Computed values

Li5AgCl6 [C2/m] by PBE => harmonic average of the effective mass of holes over crystal directions 1.728 m₀